Simulation summary

- C in place of one N atom 2.4 Å below the N-terminated ε-TaN(10-11) surface: BEEF-vdW on rescaled rev-vdW-DF2 geometries (remark: the same calculation in rev-vdW-DF2 missed its lab check on pure metals) substitution energy (C taken from gaseous CH4 minus 2 H2, N returned to gaseous NH3 minus 3/2 H2) 1.59 eV
- GaN, layered hexagonal, buckling suppressed by constraint, cation-site dopants Ca (4.17%) and Zr (4.17%), stress-free, one quasi-random Ga44Ca2Zr2N48 cell: r2SCAN (remark: not checked against measurements) relative energy (wurtzite phase = 0) 417.0 meV per formula unit
- polar o-HfO$_{2}$ with 6.25% of the cations replaced by Ce, clamped to the polar phase's (001) plane at -2% biaxial strain, in its own lowest orientation, one quasi-random Hf30Ce2O64 cell: LDA (remark: not checked against measurements) smallest of the three pseudocubic lattice parameters 4.906 Å, b$_{pc}$ (a$_{pc}$ ≤ b$_{pc}$ ≤ c$_{pc}$) 5.096 Å, long-axis lattice parameter of the pseudocubic cell 5.221 Å
- NO(a) → N(a) + O(a) dissociation step on the Co/Si-terminated CoSi$_{2}$(110) facet: rev-vdW-DF2 breaking N-O bond distance at the TS 1.80 Å, imaginary frequency of the transition state (magnitude, rigid slab) 369 cm⁻¹, q$_{ads}$(TS), net Bader charge -2.09 e, zero-point energy correction to the forward activation energy -0.07 eV
- As3≡Ga• dangling bond near the HfO$_{2}$/GaAs(110) interface, 1.0 Å into the GaAs from interface 2, the lower (110) face of GaAs against HfO2, total charge +1, reaction: Ga-H + H on an anion → bare Ga + H2: HSE06 + transition-state theory with a kT/h prefactor (remark: one path at one site in one model; not checked against measurements) log10(k$_{rev}$/s⁻¹) with zero-point energy correction at 125 °C 6.5, log10(k$_{rev}$/s⁻¹) with zero-point energy correction at 400 °C 9.3
- BN (F-43m), Sb on B's site, charge +2: r2SCAN Sb off-site displacement Δr 0.00 Å
- a shorted capacitor of polar (Pca21) Hf0.5Zr0.5O2 (001) between W(110) electrodes, 8 cation planes thick, ordered alloy, bcc W strained to fit the film, single domain, polarization counted from cubic fluorite, with Si in place of all the outermost cations at its top interface, polarized toward the top interface, planes counted from the interface that the polarization points away from: r²SCAN+rVV10 (remark: not checked against measurements) mean net Bader charge on the cations of cation layer 1 2.43 e, mean net Bader charge on the cations of cation layer 2 2.67 e, mean net Bader charge on the cations of cation layer 3 2.67 e, mean net Bader charge on the cations of cation layer 4 2.67 e, mean net Bader charge on the cations of cation layer 5 2.67 e, mean net Bader charge on the cations of cation layer 6 2.67 e
- antipolar Pbca-HfO$_{2}$ with 3.12% of the host cations replaced by magnesium and 1.56% of the oxygen sites left vacant to compensate, clamped to the polar phase's (111) plane at -3% biaxial strain, in its own lowest orientation, one quasi-random Hf31MgO63 cell: r²SCAN+rVV10 Q$_{Bader}$(Mg), mean 1.76 e, Q$_{Bader}$(Hf), mean 2.72 e, Q$_{Bader}$(O), mean -1.37 e
- reaction Co(CH2CHCH2)(CO)3(g) + 2 Al(CH3)2Cl(g) → CoAl(s) + Al(CH3)Cl2(g) + CH3CHCH2(g) + 3/2 C2H4(g) + 3 CO(g) + H2(g): ωB97M(2) with measured sublimation enthalpies and rev-vdW-DF2's formation energy of the solid (remark: the same calculation in ωB97M-V missed its lab check) Δ$_{r}$H(298 K) 3.86 eV
- (0001)-oriented 4H-SiC in which every outermost silicon atom carries one hydrogen atom, etch step (*C)3SiH + CH3(g) → (*C)3Si• + CH4(g) (CH3• taking H), 0.98 nm² cell: transition-state theory on HSE06-D3(BJ)//r²SCAN+rVV10 (remark: this method missed its lab check on barriers; on the hexagonally stacked one of this polytype's two terraces; semilocal DFT tends to lower or remove radicals' barriers) log₁₀ of the barrier-crossing rate (s⁻¹ per free site) from the gas phase at 25 °C and 1 Torr 3.9, log₁₀ of the barrier-crossing rate (s⁻¹ per free site) from the gas phase at 250 °C and 1 Torr 4.1, log₁₀ of the barrier-crossing rate (s⁻¹ per free site) from the gas phase at 600 °C and 1 Torr 4.5, log₁₀ of the surface reaction rate constant k (s⁻¹) from the adsorbed state at 25 °C 10.3
- Mo-doped (10$\bar{1}$3)[1$\bar{2}$10] symmetric tilt GB in hcp Ru, one solute atom per 0.67 nm²: r2SCAN (remark: this method missed its lab check) E$_{seg}$,min (from a bulk Ru substitutional site, negative if bound) -0.27 eV
- anti-aligned HfS$_{2}$ bilayer in the AbC AcB registry, sites lettered from the bottom, anions in capitals, doped by two symmetric gates, carriers at 300 K, atoms held fixed, steps are vacuum above minus below, each extrapolated to the plane midway between the outermost atoms: rev-vdW-DF2 (remark: the same calculation in r2SCAN+rVV10 missed its lab check) electrostatic potential step at p = 3×10¹³ cm⁻² 21.1 mV, electrostatic potential step at p = 1×10¹³ cm⁻² 27.6 mV, electrostatic potential step at p = 0.3×10¹³ cm⁻² 37.3 mV, potential step ΔV at zero doping 47.2 mV, potential step at an electron density of 0.3×10¹³ cm⁻² 33.1 mV, potential step at an electron density of 1×10¹³ cm⁻² 19.5 mV
- F–Ge pair (neutral atoms, isolated), lowest electronic state found, head-on collision, by centre-of-mass energy: scalar-relativistic MP2 (remark: not checked against measurements) turning-point distance for a collision energy of 1000 eV 0.4136 Å, turning-point distance for a collision energy of 3000 eV 0.2695 Å
- CH$_{3}$CHCH$_{2}$(ads) → CH$_{3}$CHCH(ads) + H(ads) on hexagonal MoSi$_{2}$(10$\bar{1}$1) (Si termination): r²SCAN+rVV10//rev-vdW-DF2 (remark: not checked against measurements) reaction energy for separately adsorbed reactants and products 0.09 eV
- gaseous Sn(NMe2)3⁺, singlet, cation of: tris(dimethylamido)tin: ωB97X-D3(BJ) distance from the tin centre to a ligand nitrogen atom 1.934 Å, N–Sn–N angle 120 deg
- reaction of RhCl(PF3)2 with HCOOH to form Rh(HCOO)(PF3)2 and HCl in the gas phase: ωB97X-D3(BJ) S(products) − S(reactants) at 298 K and 1 bar -40.8 J/(mol K), ΔZPE of reaction -10.6 kJ mol⁻¹
- clean TiN(100), reaction ethanedithiol → C2H5S2* + H* (by S-H scission, with the H going to the surface's N; ethanedithiol = 1,2-ethanedithiol), 1.16 nm² cell: RPBE//r²SCAN+rVV10 (remark: r2SCAN+rVV10 missed its lab check on barriers; its electronic state is in doubt) barrier height measured from the adsorbed state 0.21 eV
- amorphous SiO$_{2}$ on an amorphous InGaZnO$_{4}$ substrate, mean line of the regular In atoms inside the amorphous InGaZnO4 in a stack: r²SCAN ΔSCF on HSE06 geometries (remark: one small model of the interface) In 3d core-level shift vs. InCl$_{3}$ gas (solid BE from the a-InGaZnO$_{4}$ VBM, gas BE from the vacuum level) -10.46 eV
- t-HfO$_{2}$, point defect Ca$_{Hf}$: HSE06 (remark: the host's gap may be too narrow) (0/-2) CTL above the VBM 1.38 eV, (0/-2) CTL below the CBM 4.93 eV
- the reaction Si3H8* → SiH3SiHSiH3* + H* on Si-terminated TiSi(210) (axes b < c < a): optB88-vdW//rev-vdW-DF2 (remark: the same calculation in rev-vdW-DF2 missed its lab check; it probably has a faster way to split) E$_{TS}$ − E(gas-phase reactant) -1.56 eV
- α-cristobalite SiO2(101) with 4.9 single silanols per nm², reaction O-Hf(NEtMe)3* + HCOOH → O-Hf(NEtMe)2(O2CH)* + HNEtMe (co-reactant's ligand exchange; following O-H* + Hf(NEtMe)4 → O-Hf(NEtMe)3* + HNEtMe; the grafted Hf is bonded to one O and one OH of the surface), 1.63 nm² cell: transition-state theory on HSE06-D3(BJ)//r²SCAN+rVV10 (remark: r2SCAN+rVV10 missed its lab check on barriers; a higher saddle may lie on the way; a lower path may exist; the saddle may be that of another motion) log10 r (r in s⁻¹ per free site), from the gas phase at 1 Torr and 100 °C 1.9, log10 r (r in s⁻¹ per free site), from the gas phase at 1 Torr and 200 °C 1.6, log10 r (r in s⁻¹ per free site), from the gas phase at 1 Torr and 300 °C 1.4, log10 r (r in s⁻¹ per free site), from the gas phase at 1 Torr and 400 °C 1.3, log10 k (s⁻¹) for barrier crossing from the adsorbed state, 100 °C 5.4, log10 k (s⁻¹) for barrier crossing from the adsorbed state, 200 °C 6.9
- Si (Fd$\bar{3}$m), cleavage fracture along a (111) sheet of H_i defects, 3.9 H per nm² or 1 per 2 primitive cells of the plane, neutral cell, cut between atomic planes 2.36 Å apart, with H on the relaxed surface after cleaving: r2SCAN (remark: may depend on the slab's thickness; may be a surface state) ionisation potential of the surface with H (vacuum level minus highest occupied level) 4.85 eV
- RuAl (Pm$\bar{3}$m), vacancy-assisted gold migration, on Ru's site, paired with a vacancy of Ru: r2SCAN (remark: not checked against measurements) E$_{b}$(solute–vacancy), with E$_{b}$ > 0 for attraction 0.21 eV
- GaP, point defect N$_{P}$, charge 0, atom: Ga with 1 N at 2.05 Å and 3 P at 2.40 Å, 2.1 Å from the defect: PBEsol ΔSCF on r²SCAN geometries (remark: such values missed their lab check, which had only other elements) Ga 2p core-electron binding energy shift (ΔCEBE) relative to the pristine lattice 0.22 eV
- ZrC (Fm$\bar{3}$m), cleavage along the (211) plane, a cut that shares one atomic plane's atoms between the two sides, with C outermost on one side and Zr on the other: r2SCAN (remark: r2SCAN probably overstates the clean faces' magnetism; this cut was chosen for its relaxed work, and a flat one may break fewer bonds) tensile stress across the cleavage plane when rigidly opened by 0.15 Å 24.0 GPa, tensile stress across the cleavage plane when rigidly opened by 0.3 Å 39.4 GPa, tensile stress across the cleavage plane when rigidly opened by 0.45 Å 48.3 GPa, tensile stress across the cleavage plane when rigidly opened by 0.6 Å 52.4 GPa, tensile stress across the cleavage plane when rigidly opened by 0.71 Å 53.2 GPa, tensile stress across the cleavage plane when rigidly opened by 0.8 Å 52.8 GPa
- amorphous InGaZnO_x (In/Ga/Zn molar ratio 2/1/2), Zn atom (bonded to 4 O; 3.60 Å from the defect) at interstitial H (charge -1; as H on metal; nearest metals Zn at 1.5 Å, Zn at 1.9 Å, Zn at 2.3 Å, In at 2.7 Å and Zn at 3.3 Å): r2SCAN (remark: such values missed their lab check; a learned potential made the glass; usually not the lowest form at this charge; includes a lasting rearrangement of the glass) ⁶⁷Zn quadrupolar coupling constant C_Q -22.5 MHz, electric-field-gradient (EFG) asymmetry η 0.72
- beta-Ga$_{2}$O$_{3}$, point defect Li$_{Ga}$, on the Ga site with 4 O neighbours at a mean 1.84 Å, net spin 1 μB at charge -1 and 0 μB at charge -2, in a metastable form at charge -2: r2SCAN (remark: the host also self-traps holes; such barriers missed their lab check, and real ones can be far lower) Marcus barrier for hole capture in charge state -2 0.05 eV
- the gas-phase dissociative ionization e⁻ + InHFCl → InHCl⁺ + F + 2 e⁻: B2GP-PLYP-D3(BJ)//ωB97X-D3(BJ) (remark: not checked against measurements) thermodynamic threshold energy at 0 K 12.12 eV
- a-Si$_{3}$N$_{4}$ with 4.3 NH$_{2}$/nm² and 4.3 NH/nm², MoOF4 adsorbed, 1.16 nm² cell: r²SCAN+rVV10 (remark: an electron probably moves on adsorption; one patch of a glass that a learned potential made; the slab has a lower form) shift in the slab cell's dipole moment caused by adsorption (positive end towards vacuum counted as positive) -0.48 e Å, zero-point vibrational energy correction to E$_{ads}$ 0.06 eV, harmonic-limit adsorption entropy at 250 °C, 1 bar -174 J/(mol K)
- hydroxylated monoclinic ZrO2(-111), with 4.5 bridging OH per nm², surface Zr atom (bonded to 7 O, and to O of the adsorbate; 1.2 Å below the adsorbate-free surface's top heavy atom) beside the adsorbed product of the step OH* + MeSO3H → O3SMe* + H2O, coverage 0.75 per nm²: HSE06 ΔSCF on r²SCAN+rVV10 geometries (remark: its lab check passed, but had no case like this; the product may have lower forms; less sure for a transition metal in a compound) Zr 3d5/2 binding energy shift relative to the substrate peak 0.48 eV
- solution-phase binding step Cl⁻ + [CrCl$_{4}$(H$_{2}$O)$_{2}$]⁻ ⇄ [CrCl$_{5}$(H$_{2}$O)]²⁻ + H$_{2}$O (solvent: water): ωB97M-V/C-PCM//B3LYP-D4 with no outer waters (remark: the same calculation in ωB97M-V/SMD missed its lab check) decadic logarithm of the complexation constant at 25 °C -0.1
- Be–Kr pair (neutral atoms, isolated), lowest electronic state found: scalar-relativistic r²SCAN energy difference ΔE between the second-lowest and lowest electronic configurations found at a separation of 0.8 Å 0.62 eV, energy difference ΔE between the second-lowest and lowest electronic configurations found at a separation of 1.2 Å 0.92 eV, energy difference ΔE between the second-lowest and lowest electronic configurations found at a separation of 1.3 Å 0.78 eV, energy difference ΔE between the second-lowest and lowest electronic configurations found at a separation of 1.4 Å 0.66 eV, energy difference ΔE between the second-lowest and lowest electronic configurations found at a separation of 1.5 Å 0.58 eV, energy difference ΔE between the second-lowest and lowest electronic configurations found at a separation of 1.6 Å 0.55 eV